oxidation of the Si-Si bond in the SiF3-Si(SiH3)2GeH3 cluster (a model for SiGe) by the HO2⁻ anion in aqueous medium, 3 extra explicit H2O, [etchant] = 1 M, multistep oxidation pathway / B3LYP-D4/C-PCM (remark: this method missed its lab check) / Gibbs free energy increase at 25 °C between the two points that define the ωB97M-V barrier: 22.5 kJ mol⁻¹
the aqueous cleavage of the Si-O bond of SiF-O at a corner of the cube Si8O12, whose other corners bear H (a cluster model of SiO2) by F⁻, 3 further explicit waters, etchant at 1 mol/L, associative path / B3LYP-D4/C-PCM (remark: this method missed its lab check) / Gibbs free energy increase at 25 °C between the two points that define the ωB97M-V barrier: 71.7 kJ mol⁻¹
H2PO4⁻-mediated cleavage of the Si-O bond of SiF3-OH in water, 3 extra explicit H2O, [etchant] = 1 M, associative pathway / B3LYP-D4/C-PCM (remark: this method missed its lab check) / Gibbs free energy increase at 25 °C between the two points that define the ωB97M-V barrier: 43.6 kJ mol⁻¹
NH3-aided aqueous reaction of water with the In2O3 model cluster In(OH)2(H2O)-OIn(OH)2(H2O) that breaks the In–O bond, 3 additional explicit water molecules, 1 M etchant, hydrolysis / B3LYP-D4/C-PCM (remark: this method missed its lab check; rough, as its top isn't a saddle; the metal has fewer neighbors than in many solids, so may react far more easily than its film; the metal may hold too few waters; ωB97M-V's barriers on metals are below measured ones; forms with a further bridge, which can be much lower, were left out) / Gibbs free energy increase at 25 °C between the two points that define the ωB97M-V barrier: 21.3 kJ mol⁻¹
Sn(CH3)2(OH)-OSn(OH)2CH3 cluster (model of a Sn-oxo resist) undergoing Sn-O bond cleavage by OH⁻ in aqueous solution, 3 additional explicit water molecules, 1 M etchant, hydrolysis / B3LYP-D4/C-PCM (remark: this method missed its lab check; rough, as its top isn't a saddle; the metal has fewer neighbors than in many solids, so may react far more easily than its film; the metal may hold too few waters; ωB97M-V's barriers on metals are below measured ones; forms with a further bridge, which can be much lower, were left out) / Gibbs free energy increase at 25 °C between the two points that define the ωB97M-V barrier: 13.6 kJ mol⁻¹
acid hydrolysis of the Si–F bond in Si(OH)3-F by aqueous H3O⁺, no additional explicit H2O molecules, 1 mol/L etchant, associative route / B3LYP-D4/C-PCM (remark: this method missed its lab check; with so few waters the barrier may be far off) / Gibbs free energy increase at 25 °C between the two points that define the ωB97M-V barrier: 146.2 kJ mol⁻¹
wet-etch step in which aqueous OH⁻ and N(CH3)4⁺ together break the Si-Ge bond of the SiGe model Si(GeH3)2(OH)-GeH3, extra explicit H2O: 3, etchant: 1 mol/L, preassociated, mechanism: associative / B3LYP-D4/C-PCM (remark: this method missed its lab check; ωB97M-V's barriers for Ge and SiGe are far above those from measured etch rates) / Gibbs free energy increase at 25 °C between the two points that define the ωB97M-V barrier: 65.0 kJ mol⁻¹
HF-induced Si–Si bond scission in the silicon model cluster Si(OH)3–SiH(SiH3)2 in the aqueous phase, 3 extra explicit H2O, [etchant] = 1 M, associative pathway / B3LYP-D4/C-PCM (remark: this method missed its lab check) / Gibbs free energy increase at 25 °C between the two points that define the ωB97M-V barrier: 82.9 kJ mol⁻¹
the aqueous cleavage of the B-O bond of B(OH)2-OSi(OH)3 (a cluster model of borosilicate glass) by OH⁻, 6 further explicit waters, etchant at 1 mol/L, associative path / B3LYP-D4/C-PCM (remark: this method missed its lab check) / Gibbs free energy increase at 25 °C between the two points that define the ωB97M-V barrier: 38.7 kJ mol⁻¹
aqueous cleavage of the Ti-O bond of Ti(OH)3-OTi(OH)3 (a cluster model of TiO2) by oxalic acid, 3 added explicit waters, c(etchant) = 1 mol/L, via initial addition of the new group to the metal / B3LYP-D4/C-PCM (remark: this method missed its lab check; the metal has fewer neighbors than in many solids, so may react far more easily than its film; the metal may hold too few waters; ωB97M-V's barriers on metals are below measured ones; forms with a further bridge, which can be much lower, were left out) / Gibbs free energy increase at 25 °C between the two points that define the ωB97M-V barrier: 53.5 kJ mol⁻¹
aqueous-phase reaction of OH⁻ and N(CH3)4⁺ with the silicon cluster model SiHF2-SiH3 that breaks the Si–Si bond, extra explicit H2O: 3, etchant: 1 mol/L, preassociated, mechanism: associative / B3LYP-D4/C-PCM (remark: this method missed its lab check) / Gibbs free energy increase at 25 °C between the two points that define the ωB97M-V barrier: 62.7 kJ mol⁻¹
the aqueous cleavage of the Ge-Si bond of GeH2F-SiH3 (a cluster model of SiGe) by HF, 3 further explicit waters, etchant at 1 mol/L, direct path with no adduct / B3LYP-D4/C-PCM (remark: this method missed its lab check; ωB97M-V's barriers for Ge and SiGe are far above those from measured etch rates) / Gibbs free energy increase at 25 °C between the two points that define the ωB97M-V barrier: 174.0 kJ mol⁻¹
cleavage of the Al–N bond by HF in water for the Al(OH)2(H2O)-NH2 cluster model of AlN, 3 added explicit waters, c(etchant) = 1 mol/L, via initial addition of the new group to the metal / B3LYP-D4/C-PCM (remark: this method missed its lab check; the metal has fewer neighbors than in many solids, so may react far more easily than its film; the metal may hold too few waters; ωB97M-V's barriers on metals are below measured ones) / Gibbs free energy increase at 25 °C between the two points that define the ωB97M-V barrier: 30.6 kJ mol⁻¹
GeF3-NHGe(OH)3 + OH⁻ reaction in water (Ge–N cleavage, cluster model of an oxidized Ge nitride surface), 3 extra explicit H2O, [etchant] = 1 M, associative pathway / B3LYP-D4/C-PCM (remark: this method missed its lab check) / Gibbs free energy increase at 25 °C between the two points that define the ωB97M-V barrier: 41.6 kJ mol⁻¹
solution-phase (water) cleavage of the Si–C bond in the SiC or SiCO model cluster Si(OH)F2–CH2SiH3 by two HF, extra explicit H2O: 3, etchant: 1 mol/L, preassociated, mechanism: associative / B3LYP-D4/C-PCM (remark: this method missed its lab check; B3LYP-D4 and ωB97M-V disagree, so the saddle may be misplaced) / Gibbs free energy increase at 25 °C between the two points that define the ωB97M-V barrier: 166.8 kJ mol⁻¹
cleavage of the Ge–Se bond by HF in water for the GeH2(OH)-SeGeH3 cluster model of GeSe, 3 extra explicit H2O, [etchant] = 1 M, associative pathway / B3LYP-D4/C-PCM (remark: this method missed its lab check) / Gibbs free energy increase at 25 °C between the two points that define the ωB97M-V barrier: 75.7 kJ mol⁻¹
hydrolytic cleavage of Si(OSiH3)(CH3)2-OSiH3 (model cluster for low-k SiOCH) at its Si–O bond with the aid of NH3 in aqueous medium, 3 extra explicit H2O, [etchant] = 1 M, associative pathway / B3LYP-D4/C-PCM (remark: this method missed its lab check) / Gibbs free energy increase at 25 °C between the two points that define the ωB97M-V barrier: 95.8 kJ mol⁻¹
H3PO4-mediated splitting of the In–O bond in the In(OH)2(H2O)-OSi(OH)3 cluster model of indium silicate in aqueous media, 3 added explicit waters, c(etchant) = 1 mol/L, via initial addition of the new group to the metal / B3LYP-D4/C-PCM (remark: this method missed its lab check; the metal has fewer neighbors than in many solids, so may react far more easily than its film; the metal may hold too few waters; ωB97M-V's barriers on metals are below measured ones; forms with a further bridge, which can be much lower, were left out) / Gibbs free energy increase at 25 °C between the two points that define the ωB97M-V barrier: 50.0 kJ mol⁻¹